First-principles data

According to rVV10, MoS7Se3W4 (space group No. 8) has a hole mass (harmonic mean over directions) of 0.769 m_e.

At the HSE level, the (110) surface of Ba4CaAg (space group P4/mmm) (8.7 Å film) (remark: doubtful: it includes the strain energy of another functional's geometry) shows a surface energy of 0.32 J/m2.

According to HSE, Mn_Si in wurtzite-stannite Cu2Se4SiZn (1 in 4) has a calculated widest gap near the Fermi level of 1.238 eV, a calculated gap between filled and empty levels of 0.000 eV, a net spin moment of the cell of 3 μB and a largest spin moment on one atom of 4.313 μB. When undoped Cu2Se4SiZn (wurtz-stannite, Pmn21) is measured, the band gap is 2.2 eV (indirect, E parallel to c, extrapolated to 0 K).

At the GGA-PBEsol level, Cd_Mg in CuIrMg4 (space group No. 97) (1 in 32) shows a substitution energy of 0.20 eV.

According to HSE, CeCoGeH (space group No. 129) has a density of states within about 0.2 eV of the Fermi level of 0.483 states/eV per atom.

According to HSE, BaSe2Te (space group No. 15) (remark: doubtful: it includes the strain energy of another functional's geometry) has a formation energy of -1.12 eV/atom.

According to r2SCAN+rVV10, Pd_Ni in NiSi (space group No. 59) (1 in 16) (remark: doubtful: it includes the strain energy of another functional's geometry) has a substitution energy of 0.28 eV.

According to PET-OMAD-S+D3(BJ) (machine-learned potential), Li4ZnN2 (space group R-3m) has a shear modulus (Hill average) of 54.55 GPa, a Young's modulus (Hill average) of 132.8 GPa, an elastic constant C11 of 150.0 GPa, an elastic constant C12 of 30.81 GPa, an elastic constant C13 of 28.27 GPa and an elastic constant C33 of 244.5 GPa.

According to mBEEF, a sheet of Te2As2S (space group P-1) (2 layers) has a calculated band gap of 0.38 eV.

At the r²SCAN level, the (110) surface of WMoGe4 (space group P4/mmm) (4.7 Å film) shows a mean distance to the nearest neighbour of 2.628 Å, a distance between the film's outermost nuclei of 3.074 Å and a shortest distance between two atoms of 2.619 Å.

At the r²SCAN level, neutral Co_Rh in CoRhRu (space group No. 107) (27-atom cell) shows a mean outward shift of the defect site's first shell of neighbours of -0.024 Å and a largest shift of a host atom of 0.031 Å.

According to r²SCAN, neutral V_Hf in HfSSe3Ta (space group No. 156) (24-atom cell) has a density of states within about 0.4 eV of the Fermi level of 0.602 states/eV per atom.

At the GGA-PBEsol level, As2MnPdSr (space group No. 119) shows a lowest optical phonon at the zone centre (negative if imaginary) of 70.34 cm⁻¹.

At the HSE level, a neutral N interstitial in NbRhCo4 (space group F-43m) (24-atom cell, from the pure elements) (remark: doubtful: it includes the strain energy of another functional's geometry) shows a formation energy of 0.16 eV.

At the r²SCAN level, GeSi2Ti2V (space group No. 65) shows a density of states within about 0.2 eV of the Fermi level of 0.556 states/eV per atom.

At the HSE level, Hf5Ir6Mg (001) (space group No. 71) (6.5 Å film) (remark: doubtful: it includes the strain energy of another functional's geometry) shows a surface energy of 2.25 J/m2.

According to r²SCAN, Ag12SbSn3 (space group No. 42) (remark: doubtful: the k-mesh, or the interpolation on it, may be too coarse) has a lattice constant a of 9.646 Å, a lattice constant b of 12.05 Å and a lattice constant c of 10.46 Å.

At the r2SCAN+SOC level, a neutral Sn vacancy (site 4 of 8) in Sn8Ge7Si (space group P3m1) (48-atom cell, from the pure elements) (remark: doubtful: it includes the strain energy of another functional's geometry) shows a formation energy of 1.01 eV.

According to r²SCAN, MnNi5Pt4 (101) (space group No. 83) (9.2 Å film) has a mean distance to the nearest neighbour of 2.527 Å, a distance between the film's outermost nuclei of 8.426 Å and a shortest distance between two atoms of 2.440 Å.

At the GGA-PBEsol level, NbTi8 (001) (space group No. 139) (6.0 Å film) shows a density of states within about 0.2 eV of the Fermi level of 1.959 states/eV per atom.

According to HISS, Mo4TaW3 (010) (space group No. 71) (11.2 Å film) has a work function of 4.80 eV.

According to HSE03, Ag_In in rocksalt InP (space group No. 225) (3.7% Ag) (remark: doubtful) has a density of states within about 0.4 eV of the Fermi level of 0.353 states/eV per atom.

According to PET-OMat-S (machine-learned potential), neutral Ta_Si in CoSiTa4 (space group No. 97) (24-atom cell, from the pure elements) has a formation energy of 3.73 eV.

At the MACE-MPA-0 (machine-learned potential) level, CaMgO6Ti2 (space group No. 31) shows a formation energy of -3.14 eV/atom.

According to r²SCAN, BeCN2 (space group I-4m2) has a calculated band gap of 4.11 eV.

At the HSE level, ordered MgIn4.5Ga0.5 (space group No. 123) shows a density of states within about 0.4 eV of the Fermi level of 0.375 states/eV per atom.

At the optPBE-vdW level, BaInPt2 (space group No. 194) (remark: doubtful) shows a density of states within about 0.4 eV of the Fermi level of 0.401 states/eV per atom.

According to r²SCAN, the (001) surface of Au8InSn2 (space group C2/m) (19.3 Å film) (remark: doubtful: it includes the strain energy of another functional's geometry) has a surface energy of 0.31 J/m2.

According to r2SCAN+D3(BJ), As_Se in a sheet of GeSSe (5.56% As) (remark: doubtful) has a work function of 3.88 eV.

According to optB88-vdW, Au5Cu4Ga2 (space group No. 12) has a calculated band gap of 0.00 eV.

At the r²SCAN level, Cu2O5Sr3 (010) (space group No. 71) (3.9 Å film) shows a mean distance to the nearest neighbour of 2.057 Å, a distance between the film's outermost nuclei of 3.000 Å and a shortest distance between two atoms of 1.885 Å.

At the HSE level, SnSr2 (001) (space group No. 62) (5.0 Å film) shows a calculated smallest direct gap of 0.244 eV.